Compound & Symmetry & Method & Result \\
\hline
La(SeO3)F & P-1 & r2SCAN & zz component of the La electric-field-gradient tensor in its principal axis system -2.65 ×10²¹ V/m²; (V$_{xx}$ − V$_{yy}$)/V$_{zz}$ at the La site 0.60; absolute value of the nuclear quadrupole coupling constant of lanthanum 13.2 MHz; highest NQR transition frequency for La 2.73 MHz; zz component of the Se electric-field-gradient tensor in its principal axis system -35.7 ×10²¹ V/m²; (V$_{xx}$ − V$_{yy}$)/V$_{zz}$ at the Se site 0.16 \\
BaMgO2 & Cmcm & r2SCAN & zz component of the Ba electric-field-gradient tensor in its principal axis system 5.58 ×10²¹ V/m²; (V$_{xx}$ − V$_{yy}$)/V$_{zz}$ at the Ba site 0.64; absolute value of the nuclear quadrupole coupling constant of barium 31.8 MHz; highest NQR transition frequency for Ba 17.0 MHz; zz component of the Mg electric-field-gradient tensor in its principal axis system -0.43 ×10²¹ V/m²; (V$_{xx}$ − V$_{yy}$)/V$_{zz}$ at the Mg site 0.19 \\
orthorhombic PbCsBrF$_{2}$ & Cmcm, no. 63 & r2SCAN & zz component of the Br electric-field-gradient tensor in its principal axis system -1.81 ×10²¹ V/m²; (V$_{xx}$ − V$_{yy}$)/V$_{zz}$ at the Br site 0.59; absolute value of the nuclear quadrupole coupling constant of bromine 13.5 MHz; highest NQR transition frequency for Br 7.13 MHz; zz component of the F electric-field-gradient tensor in its principal axis system 5.39 ×10²¹ V/m²; (V$_{xx}$ − V$_{yy}$)/V$_{zz}$ at the F site 0.78 \\
triclinic Cu$_{6}$OF$_{11}$ & P1, no. 1 & r2SCAN & zz component of the O electric-field-gradient tensor in its principal axis system -16.5 ×10²¹ V/m²; (V$_{xx}$ − V$_{yy}$)/V$_{zz}$ at the O site 0.67; absolute value of the nuclear quadrupole coupling constant of oxygen 10.2 MHz; highest NQR transition frequency for O 2.85 MHz \\
tetragonal RuCrV$_{2}$ & P4/mmm, no. 123 & r2SCAN & zz component of the V electric-field-gradient tensor in its principal axis system 0.18 ×10²¹ V/m²; (V$_{xx}$ − V$_{yy}$)/V$_{zz}$ at the V site 0.17; absolute value of the nuclear quadrupole coupling constant of vanadium 0.230 MHz; highest NQR transition frequency for V 0.049 MHz; zz component of the Cr electric-field-gradient tensor in its principal axis system -1.59 ×10²¹ V/m²; (V$_{xx}$ − V$_{yy}$)/V$_{zz}$ at the Cr site 0.00 \\
monoclinic CsK$_{2}$Mn$_{3}$P$_{4}$O$_{14}$Cl & P2/c, no. 13 & r2SCAN+U & zz component of the Cs electric-field-gradient tensor in its principal axis system 8.86 ×10²¹ V/m²; (V$_{xx}$ − V$_{yy}$)/V$_{zz}$ at the Cs site 0.41; absolute value of the nuclear quadrupole coupling constant of cesium 0.735 MHz; highest NQR transition frequency for Cs 0.155 MHz; zz component of the K electric-field-gradient tensor in its principal axis system -1.71 ×10²¹ V/m²; (V$_{xx}$ − V$_{yy}$)/V$_{zz}$ at the K site 0.74 \\
tetragonal PtPdV$_{2}$ & P4/mmm, no. 123 & r2SCAN & zz component of the V electric-field-gradient tensor in its principal axis system 2.06 ×10²¹ V/m²; (V$_{xx}$ − V$_{yy}$)/V$_{zz}$ at the V site 0.14; absolute value of the nuclear quadrupole coupling constant of vanadium 2.59 MHz; highest NQR transition frequency for V 0.554 MHz; zz component of the Pd electric-field-gradient tensor in its principal axis system 1.06 ×10²¹ V/m²; (V$_{xx}$ − V$_{yy}$)/V$_{zz}$ at the Pd site 0.00 \\
monoclinic SnAuSbTe$_{3}$ & P2$_{1}$/m, no. 11 & r2SCAN+rVV10 & zz component of the Sn electric-field-gradient tensor in its principal axis system 6.21 ×10²¹ V/m²; (V$_{xx}$ − V$_{yy}$)/V$_{zz}$ at the Sn site 0.69; zz component of the Sb electric-field-gradient tensor in its principal axis system 1.60 ×10²¹ V/m²; (V$_{xx}$ − V$_{yy}$)/V$_{zz}$ at the Sb site 0.95; absolute value of the nuclear quadrupole coupling constant of antimony 21.0 MHz; highest NQR transition frequency for Sb 5.59 MHz \\
La2Fe5B4 & Fmmm & r2SCAN & zz component of the La electric-field-gradient tensor in its principal axis system -24.3 ×10²¹ V/m²; (V$_{xx}$ − V$_{yy}$)/V$_{zz}$ at the La site 0.54; absolute value of the nuclear quadrupole coupling constant of lanthanum 121 MHz; highest NQR transition frequency for La 25.1 MHz; zz component of the B electric-field-gradient tensor in its principal axis system 0.55 ×10²¹ V/m²; (V$_{xx}$ − V$_{yy}$)/V$_{zz}$ at the B site 0.02 \\
monoclinic C$_{8}$H$_{18}$Cu$_{2}$I$_{2}$N$_{2}$ & P2$_{1}$/c, no. 14 & r2SCAN+rVV10 & zz component of the N electric-field-gradient tensor in its principal axis system -7.13 ×10²¹ V/m²; (V$_{xx}$ − V$_{yy}$)/V$_{zz}$ at the N site 0.03; absolute value of the nuclear quadrupole coupling constant of nitrogen 3.52 MHz; highest NQR transition frequency for N 2.67 MHz; zz component of the Cu electric-field-gradient tensor in its principal axis system 10.4 ×10²¹ V/m²; (V$_{xx}$ − V$_{yy}$)/V$_{zz}$ at the Cu site 0.69 \\
tetragonal MnAg$_{6}$Se$_{4}$ & I$\bar{4}$2m, no. 121 & r2SCAN & zz component of the Mn electric-field-gradient tensor in its principal axis system -0.12 ×10²¹ V/m²; (V$_{xx}$ − V$_{yy}$)/V$_{zz}$ at the Mn site 0.14; absolute value of the nuclear quadrupole coupling constant of manganese 0.988 MHz; highest NQR transition frequency for Mn 0.295 MHz; zz component of the Se electric-field-gradient tensor in its principal axis system -2.52 ×10²¹ V/m²; (V$_{xx}$ − V$_{yy}$)/V$_{zz}$ at the Se site 0.28 \\
Na3Ni(CO3)(PO4) & P21/m & r2SCAN+U & zz component of the Ni electric-field-gradient tensor in its principal axis system 2.62 ×10²¹ V/m²; (V$_{xx}$ − V$_{yy}$)/V$_{zz}$ at the Ni site 0.32; absolute value of the nuclear quadrupole coupling constant of nickel 10.3 MHz; highest NQR transition frequency for Ni 5.23 MHz; zz component of the C electric-field-gradient tensor in its principal axis system 3.00 ×10²¹ V/m²; (V$_{xx}$ − V$_{yy}$)/V$_{zz}$ at the C site 0.06 \\